DFT results

We ran r2SCAN on tetragonal Fr3Sb (I4/mmm, #139) and found that its calculated band gap is 0.50 eV.

We ran r²SCAN+SOC on a Ga-for-Al substitution (Ga_Al) in rhombohedral AlPtMo3Ti3 (R3, #146) (1 in 4) and found that its average DOS within approximately ±0.4 eV of the Fermi level is 0.867 states/eV per atom.

When monoclinic Ag2CuAu2Ni4 (C2/m, #12) is calculated with PBEsol, the formation energy from the elements is 0.13 eV per atom.

When orthorhombic Rh3NiCo4Ru4 (Fmm2, #42) is calculated with MACE-MPA-0 (machine-learned potential), the polycrystalline transverse sound velocity is 3.436 km s⁻¹ and the Debye characteristic temperature from elastic data is 485.4 K.

When the (100) tetragonal BiCa4Te2I surface (I4/mmm, #139) (15.8 Å film) is calculated with r²SCAN+rVV10, the electron affinity is 2.74 eV.

When tetragonal In2Ni9La (P4/mbm, #127) is calculated with HSE06, the average DOS within approximately ±0.4 eV of the Fermi level is 0.391 states/eV per atom, the spin polarisation near the Fermi level is -16.62 % and the largest local magnetic moment (spin contribution) is 0.946 μ_B.

We ran PBEsol on the (100) monoclinic Sc3Sb2Te surface (C2/m, #12) (14.5 Å film) and found that its calculated band gap is 0.00 eV.

When an atomically thin sheet of monoclinic InBiTe3 (P2_1/m, #11) (1 layer) is calculated with r²SCAN+D3(BJ), the calculated band gap is 0.77 eV.

We ran BLYP on orthorhombic MgCaSe2 (Amm2, #38) and found that its conduction-band effective mass is 0.27 m0.

When hexagonal InIrHf (P-62m, #189) is calculated with PBEsol, the average DOS within approximately ±0.4 eV of the Fermi level is 0.462 states/eV per atom.

We ran r2SCAN on a Na-for-Pt substitution (Na_Pt) (site 1 of 2) in D024 Pt3Ti (P6_3/mmc, #194) (2.78% Na) (remark: doubtful: the average over energy may be far from the value at the Fermi level itself, and can even change the other way) and found that its average DOS within approximately ±0.4 eV of the Fermi level is 0.498 states/eV per atom.

When a neutral vacant Nb site (Va_Nb) in orthorhombic NbSiC2 (Pmn2_1, #31) (32-atom cell, from the pure elements) is calculated with optB88-vdW (remark: doubtful: it includes the strain energy of another functional's geometry), the formation energy is 2.51 eV.